DFT results

* c-elemental silicon, (Ge$_{\mathrm{Si}}$ + C$_{\mathrm{i}}$) complex, charge -1, spin 1/2, about Cs symmetry, nucleus: Si with 1 C at 1.80 Å and 3 Si at 2.32 to 2.44 Å, 2.72 Å from the atom with the most spin: r²SCAN on HSE06 geometries net unpaired spin inside the atomic Voronoi polyhedron 0.016 electrons
* 4H-carborundum, (F$_{\mathrm{C}}$ + V$_{\mathrm{Si}}$) complex, 4H polytype, charge +2, spin 3/2, on the hexagonal site of Si and the quasi-cubic site of C, about Cs symmetry, nucleus: F with 2 Si at 1.89 to 1.90 Å, part of the defect, 3.29 Å from the atom with the most spin: r²SCAN on HSE06 geometries (remark: a state with opposed spins is lower; not HSE06's ground state) net unpaired spin inside the atomic Voronoi polyhedron 0.022 electrons